Q: What does r²SCAN+SOC give for Bi at the Se position (Bi_{Se}) in BaAg2SiSe2Te2 (space group #5) (substitution level 1/8)?
A: The computed widest band gap in the vicinity of the Fermi level is 0.509 eV and the computed energy separation between the highest filled and lowest empty states is 0.000 eV.

Q: What does r²SCAN give for the (11-20) surface of CaAu2Al (space group R-3m) (4.5 Å film)?
A: The WF is 3.04 eV.

Q: What does r²SCAN give for ordered Cd0.8Hg0.2S0.8Te0.2(100) surface (space group #44) (6.4 Å slab)?
A: The electron affinity is 4.17 eV.

Q: What does optB88-vdW give for RuNi2Cu2Al5 (space group #38) (remark: doubtful: it includes the strain energy of another functional's geometry)?
A: The formation energy is -0.50 eV/atom.

Q: What does HSE give for CsTl3K4S4 (space group #6)?
A: The mh* (harmonic average over directions) is 1.616 mₑ and the median energy of optical excitations is 5.025 eV.

Q: What does PET-OMAD-S (machine-learned potential) give for ScPd6Ga2(100) surface (space group #12) (7.6 Å slab)?
A: The specific surface energy is 1.40 J m-2.

Q: What does r²SCAN give for NbCr6SnGe5 (space group P-6m2)?
A: The theoretical density is 7.915 g/cc, the mean nearest-neighbour (NN) spacing is 2.523 Å, the unit-cell parameter a is 5.027 Å, the cell length c is 8.501 Å, the average distance d_avg from Ge to the 6 nearest atoms is 2.553 Å and the average distance d_avg from Sn to the 6 nearest atoms is 2.638 Å.

Q: What does GGA-PBEsol give for Rh at the Fe position (Rh_{Fe}) in CoFe (space group #221) (substitution level 1/16)?
A: The unit-cell parameter a is 2.805 Å, the average distance from the dopant site to its 8 nearest neighbors is 2.509 Å and the change in cell volume per atom is 0.829 %.

Task: estimate the r²SCAN+D4 result for the (11-20) surface of In3GaAs4 (space group P3m1) (10.5 Å film).
Answer: electron affinity 4.01 eV

Task: estimate the MACE-MPA-0 (machine-learned potential) result for FeRhPd (space group #129).
Answer: formation energy -0.06 eV/atom

Q: What does GGA-PBEsol give for Nb3W2Mo (space group #99)?
A: The N(E) within ~0.4 eV of EF is 0.655 states/eV per atom.

Q: What does optPBE-vdW give for Cs2NiPdC4N4Br2 (space group #139)?
A: The magnetic moment per atom is 0.14 μ_B/atom.